First-principles data

- 5-atom Ti cluster on a free-standing MoS2 monolayer with 1/16 of the top-layer S atoms removed, minimum-energy configuration found, non-reacted with the surface: DFT-PBEsol (remark: the same calculation in r2SCAN+rVV10 missed its lab check; rests on an intact structure that is metastable against reacting with the surface; the flat form isn't level) E_form per atom (vs. bulk metal) 1.01 eV, E_bind per atom, free-atom reference (positive = stable) 4.81 eV
- Si [Fd-3m], interstitial Na at the intrinsic stacking fault on (111), charge +1: PBEsol on rescaled r2SCAN geometries (VASP) (remark: not checked against measurements) segregation energy at the lowest-energy site in the fault (negative = bound) -0.702 eV
- amorphous TiO2 with 4.1 OH per 100 Å² of surface, reaction [C5H5N]H* + Hf(NMe2)4 → [C5H5N]Hf(NMe2)3* + HNMe2 (Hf(NMe2)4 = tetrakis(dimethylamido)hafnium) at a full inhibitor layer of pyridine (bound by pyridine + H* → C5H6N*; 1.4 per nm²), at a gas pressure of 10 Pa, in a 1.46 nm² simulation cell: transition-state theory on HSE06-D3(BJ)//r2SCAN+rVV10 (remark: not checked against measurements; a lower path may exist; from a constrained structure, not a true saddle; one patch of a glass that a learned potential made; the reference layer relaxed to a lower form; the top may be a constrained point on the way into the layer; with estimated vibrations) log10(net TOF / s⁻¹) at 150 °C, without competing reactions 1.7, log10(net TOF / s⁻¹) at 250 °C, without competing reactions 2.5, log10(net TOF / s⁻¹) at 350 °C, without competing reactions 1.6
- bare Mo(110), tricarbonyl(trimethylenemethane)ruthenium adsorbed on a full inhibitor layer of (dimethylamino)trimethylsilane (bound by SiMe3(NMe2) → SiC5H14N* + ½ H2; 2.0 per nm²), less one molecule per cell,, 1.54 nm² cell: transition-state theory on rev-vdW-DF2//r2SCAN+rVV10 (remark: not checked against measurements; the adsorbed molecule has taken so much charge that it has all but reacted; with estimated vibrations) activation energy for molecular desorption from the Arrhenius equation at 250 °C 5.22 eV, log10 of the rate coefficient for molecular desorption in s⁻¹ at 150 °C -42.4, log10 of the rate coefficient for molecular desorption in s⁻¹ at 250 °C -30.5, log10 of the rate coefficient for molecular desorption in s⁻¹ at 350 °C -22.4
- homogeneous gas-phase silylation step Ta(CH3)3Cl2 + SiH4 → Ta(SiH3)(CH3)3Cl + HCl: PW6B95-D3(BJ)//ωB97X-D3(BJ) (remark: not checked against measurements) ΔH of reaction at 298 K 178.0 kJ/mol
- amorphous Al2O3 with 7.2 OH per 100 Å² of surface, AsH3 adsorbed, 1.11 nm² of surface per supercell: rev-vdW-DF2//r2SCAN+rVV10 (remark: not checked against measurements; one patch of a glass that a learned potential made; the slab has a lower form) energy change on adsorption of the intact molecule (negative if bound) -0.34 eV
- clean TiN(100) vs. a-SiO2 with 4.1 OH/nm², initial uptake of MoOCl4 after the inhibitor ethanol (100 Pa; a full layer wherever it stays), precursor partial pressure 10 Pa: transition-state theory on r2SCAN+rVV10 (no better than guessing on published processes) (remark: this method missed its lab check on sticking probabilities; first steps on ideal surfaces, not a film's selectivity; one patch of a glass that a learned potential made; the limits are for a further step that takes 1 s or no time; the slab has a lower form; this approach missed its lab check on selectivity; uptake on TiN(100) is rough) lower limit of the base-10 logarithm of the rate of uptake on TiN(100) relative to that on SiO2 at 250 °C -2.1, upper estimate of the log10 relative uptake rate, TiN (100) versus SiO2, at 250 °C 1.2
- interstitial Au in amorphous Ti42C17N41, starting positions at the largest voids, after relaxation, mean over sites: RPBE on r2SCAN geometries (remark: the same calculation in r2SCAN missed its lab check; a learned potential made the glass; other atoms move most in some hops; single hops understate the barrier to diffusion) activation energy of the lowest-barrier elementary jump 0.97 eV, dissolution energy at the saddle point of the lowest-barrier hop, relative to bulk Au 2.46 eV
- hexagonal Ta2AlC [#194], Co interstitial defect: optB86b-vdW on r2SCAN geometries (remark: not checked against measurements) dissolution energy of Co, referenced to bulk Co 0.56 eV
- the gas-phase dissociative ionization e⁻ + SbCl2(OMe) → SbCl2 + OCH3⁺ (rearranged) + 2 e⁻: PBE0-D3(BJ)//ωB97X-D3(BJ) (remark: not checked against measurements) 0 K thermochemical threshold energy 10.29 eV
- free pair of neutral beryllium atoms, CM-frame energies, classical scattering off the repulsive wall of the lowest electronic state found: scalar-relativistic MP2 (remark: not checked against measurements) diffusion cross-section Q⁽¹⁾ at E = 100 eV 0.817 Å², diffusion cross-section Q⁽¹⁾ at E = 300 eV 0.327 Å², diffusion cross-section Q⁽¹⁾ at E = 1000 eV 0.0940 Å², diffusion cross-section Q⁽¹⁾ at E = 3000 eV 0.0229 Å²
- *CCHCHCHC(C)CHC → *CCHC(C)CHCCHC + *H over Ru(10-11): harmonic transition-state theory on optB88-vdW//rev-vdW-DF2 (remark: the same calculation in rev-vdW-DF2 missed its lab check on barriers) log10 of the forward rate constant in s⁻¹ at 200 °C 4.6, log10 of the forward rate constant in s⁻¹ at 300 °C 6.1, log10 of the forward rate constant in s⁻¹ at 400 °C 7.2, base-10 logarithm of the per-site reverse rate constant in s⁻¹ at 300 °C and unit coverages 2.2
- reduced-density amorphous InGaZnO4 (ρ = 5.24 g cm⁻³), O atom (bonded to 2 In and 1 Ga at 1.85 to 2.10 Å), sample 8, generated by quenching, no defect introduced: HSE06 on r2SCAN geometries (remark: such values missed their lab check; a learned potential made the glass) ¹⁷O QCC (C_Q) 5.32 MHz
- wurtzite Al0.67Sc0.33N with Si on 2.08% of the cation sites and C on 2.08% of the anion sites, stress-free, one quasi-random Al31Sc16SiCN47 cell: r2SCAN+rVV10 (Z*11 + Z*22)/2 of Al, mean, with axis 3 along c 2.64 e, mean Z*33 of Al (3 ∥ c) 2.78 e, (Z*11 + Z*22)/2 of Sc, mean, with axis 3 along c 2.99 e, mean Z*33 of Sc (3 ∥ c) 3.26 e, (Z*11 + Z*22)/2 of Si, mean, with axis 3 along c 3.25 e, mean Z*33 of Si (3 ∥ c) 2.84 e
- titanium vacancy on the Si/Ti-terminated (010) face of TiSi in the FeB structure, ideal, unreconstructed surface: RPBE + transition-state theory with r2SCAN vibrations (remark: the same calculation in r2SCAN missed its lab check on pure metals' adatoms; uses lower magnetic states in which it wasn't relaxed; this ideal face wouldn't be stable in equilibrium) decimal logarithm of the defect diffusivity in cm²/s for surface migration along [001] at 300 °C -15.3, base-10 logarithm of the surface mass-transport coefficient δD in cm³ s⁻¹ in the [001] direction at 100 °C, stoichiometric material -36.3, base-10 logarithm of the surface mass-transport coefficient δD in cm³ s⁻¹ in the [001] direction at 300 °C, stoichiometric material -26.6, base-10 logarithm of the surface mass-transport coefficient δD in cm³ s⁻¹ in the [001] direction at 400 °C, stoichiometric material -24.0
- (CH3)2NNH2 adsorbed on N/Ti-terminated TiN(100): rev-vdW-DF2 (remark: this method missed its lab check on binding energies) harmonic free energy of adsorption at 10 Pa and 200 °C 0.23 eV, harmonic free energy of adsorption at 10 Pa and 300 °C 0.50 eV, harmonic free energy of adsorption at 10 Pa and 400 °C 0.77 eV
- Bi single atom on pristine 1T-phase TiS2 monolayer, free-standing, adsorbed state, relaxed: r2SCAN+rVV10 (remark: the spin state depends on the k-mesh) Hirshfeld spin moment of Bi 0.03 μ_B, total magnetization 2.03 μ_B
- surface of dried amorphous SiO2, with exposed Si atoms under strain and 1.4 free OH per square nanometre, surface O atom (bonded to H and Si; donating an H bond to O; 2.5 Å below the adsorbate-free surface's top heavy atom) beside reacted EtCOOH (split into C3H5O2 (on Si) and H (on O)), surface concentration Γ = 0.69 nm⁻²: HSE06 ΔSCF on r2SCAN+rVV10 geometries (remark: its lab check passed, but had no case like this; one small patch, and a learned potential made the glass; the surface is metastable, as it has a lower form; other products may be lower) O 1s XPS peak position on a binding-energy scale zeroed at the adsorbate-free surface's vacuum level and calibrated with one measured line 537.81 eV, O 1s BE shift from the substrate signal -0.35 eV
- aqueous conversion of [AlF4(H2O)2]⁻ (octahedral, singlet) to [AlF4]⁻ (tetrahedral, singlet), mass-balanced with liquid-phase water: LC-ωPBE-D3(BJ)/SMD//B3LYP-D4 with no outer waters (remark: not checked against measurements) ΔG° at 25 °C -40.7 kJ/mol
- freestanding MgO thin film with (210) surfaces and 16 cation layers derived from the Fm-3m rocksalt structure, (2×1) surface cell of 39 Å², 2 HF adsorbed per side: PBEsol on r2SCAN+rVV10 geometries (remark: not checked against measurements; sensitive to the arrangement of H) size of the vacuum-level shift from one face to the other 0.00 eV
- gas-phase silylation reaction Nb(N(CH3)2)5 + SiH4 → Nb(N(CH3)2)4(SiH3) + HN(CH3)2: transition-state theory with Eckart tunneling on ωB97M-V//ωB97X-D3(BJ) (remark: not checked against measurements) log10 of the per-collision reaction probability at 100 °C in the high-pressure limit -22.3, log10 of the per-collision reaction probability at 200 °C in the high-pressure limit -18.6, log10 of the per-collision reaction probability at 300 °C in the high-pressure limit -16.2, log10 of the per-collision reaction probability at 400 °C in the high-pressure limit -14.4
- Ca-alloyed BaTiO3 perovskite with 1 Ca on the Ba sublattice per 8 formula units, R3m symmetry, under stress-free conditions: r2SCAN+rVV10 (remark: not checked against measurements; functionals give different space groups) maximum O displacement from the ideal position 0.06 Å
- the aqueous oxidation of the Si-Si bond of SiF-Si at a corner of a ten-atom cage cut from silicon and capped with H, as on a (111) face (a cluster model of silicon) by HO2⁻, 3 further explicit waters, etchant at 1 mol/L, multistep oxidation: PBE0-D3(BJ)/SMD//B3LYP-D4 (remark: this method missed its lab check) ΔG(separated reactants → reactant complex) at 25 °C 16.9 kJ/mol, ΔG_TS1 referenced to the separate reactants (Si–O bond making and H transfer, T = 25 °C) 48.3 kJ/mol, Gibbs energy change from the separated reactants to the first intermediate (adduct) at 25 °C -5.2 kJ/mol, G(INT2) − G(separated reactants) at 25 °C (bond broken, new group on the center) 12.9 kJ/mol, Gibbs energy of the third transition state relative to the separated reactants (Si-O forms, O-O breaks and H transfer, 25 °C) 51.9 kJ/mol, ΔG(separated reactants → product complex) at 25 °C -484.1 kJ/mol
- a free-standing (101) film of 10 cation layers cut from polar orthorhombic (Pca21) Hf0.5Zr0.5O2, polar axis c, Hf and Zr in alternate planes, bare: one-shot HSE06 on r2SCAN+rVV10 orbitals and geometries (remark: not checked against measurements) parent-crystal ΔE vs. bulk monoclinic (P21/c) 66.1 meV per cation